Simulation summary

Within DFT (LDA), YTi$_{2}$Rh$_{3}$ [P4/mmm] is found to have a V/N of 15.7 A^3/atom.
SrGe$_{3}$Si [I4mm] was studied in MS-PBEl, where its near-Fermi-level density of states (DOS, window half-width ≈ 0.2 eV) equals 0.393 states/eV per atom.
KHS [P2$_{1}$/m] was studied in GW (G₀W₀@r2SCAN), where its calculated band-gap energy equals 5.93 eV.
GeSi$_{7}$ [P$\bar{4}$m2] ((001) plane strained biaxially by +4.5%) was studied in PET-OMat-S (machine-learned potential), where its average lattice thermal conductivity at 300 K equals 53.22 W/(m·K), its basal-plane (⊥ c) lattice thermal conductivity at T = 300 K equals 65.59 W/(m·K), its lattice thermal conductivity κ$_{L}$ along c at 300 K equals 28.48 W/(m·K) and its average lattice thermal conductivity of the isotopically pure crystal at 300 K equals 58.15 W/(m·K).
RbKAu$_{2}$SeS [Amm2] ((001) plane strained biaxially by -0.5%) was studied in PET-MAD-S 1.6 (machine-learned potential), where its V/N equals 30.4 A^3/atom.
Within DFT (r2SCAN), TaTiN2 [P321] is found to have an ab-plane electron-phonon resistivity at 300 K of 46.92 μΩ-cm, a phonon resistivity ρ$_{ph}$ parallel to c at T = 300 K of 45.39 μΩ-cm, a total EPC strength λ of 0.422 and an electron mean free path at 300 K of 5.244 nm.
Within DFT (r2SCAN), MgZrCuAg [F-43m] (on the lattice of MgZrAuAg) is found to have an average nearest-neighbor distance of 2.897 Å and an average Cu-site bond length (8 nearest neighbors) of 2.897 Å.
Ni$_{2}$AlGe [P4/mmm] was studied in PET-OMat-S (machine-learned potential), where its V/N equals 12.3 A^3/atom.